wurtzite ZnSe (P63mc), +3% biaxial strain in the (0001) plane by GW (G0W0@PBE) -> calculated bandgap energy 2.16 eV [measured: unstrained ZnSe (wurtzite, P63mc): band gap 2.83 eV]
AlBAs2 (#51) by DFT (LDA) -> calculated bandgap energy 0.00 eV
ordered Ge0.125Si0.875C (#156), +2% [0001] uniaxial strain, lateral dimensions fixed by PBE0@PBE -> calculated bandgap energy 3.43 eV
potassium hafnium fluoride K2HfF6 (#15) by HSE06@PBE -> calculated bandgap energy 9.12 eV
Co-Al-Cu compound CoAl2Cu (#187) by DFT-r2SCAN -> calculated bandgap energy 0.00 eV
SrGe2Si2 (#164) by PBE+D3 -> calculated bandgap energy 0.00 eV
BaSrMnWO6 (#216) by HSEsol (remark: doubtful: the step to a band edge, which was taken from another method's bands, may not hold here) -> calculated bandgap energy 1.84 eV
cesium yttrium hafnium oxide CsYHf2O6 (#123) by WC -> calculated bandgap energy 2.92 eV
ZrSi3O8 (P3m1), on the lattice of TiSi3O8 by DFT-r2SCAN -> calculated bandgap energy 5.08 eV
beta-tridymite SiO2, +2.4% [11-20] uniaxial strain, lateral dimensions fixed by PBE0@PBE -> calculated bandgap energy 7.88 eV [measured: unstrained SiO2 (hexagonal, P3121): band gap 8.9 eV (direct)]
indium telluride InTe, 2D slab by DFT-PBEsol -> calculated bandgap energy 1.67 eV
scandium yttrium aluminum oxide ScYAl2O6 (#123) by DFT-PBEsol -> calculated bandgap energy 1.79 eV